Calculated properties

Crystal  Space group  Theory  Remark  Total magnetic moment per atom [μB per atom]
defect chalcopyrite cadmium selenogallate  -  r2SCAN+rVV10  -  0.0
Ti6PdIn  Pm-3  r2SCAN  -  0.0
Ag₂BeSiS₄  Pc, No. 7  r2SCAN  -  0.0
Ti₃SbN  Pm3̄m, No. 221  r2SCAN  -  0.6
BaS₂ (barium disulfide)  C2/c, No. 15  r2SCAN+rVV10  -  0.0
SrZn₂N₂  P3̄m1, No. 164  r2SCANh  -  0.0
Pt5SnP  P4/mmm  r2SCAN  -  0.0
MgB₂O₄ (magnesium metaborate)  Pbcn, No. 60  r2SCAN  -  0.0
NaSrP  P6̄2m, No. 189  r2SCAN  -  0.0
OsVTe3  P21/m  r2SCAN+rVV10  -  0.0
Mo₂O₃ (dimolybdenum trioxide)  R3̄c, No. 167  r2SCAN+U  -  0.0
Se2I2  Aea2  r2SCAN+rVV10  -  0.0
ErScO3  Pnma  HSE06  4f moments left out  0.0
ScAgGe  P6̄2m, No. 189  r2SCAN  -  0.0
Sc2GeS  R-3m  r2SCAN  -  0.0
ordered Ba₀.₂Sr₀.₈O  R3̄m, No. 166  r2SCAN+rVV10  -  0.0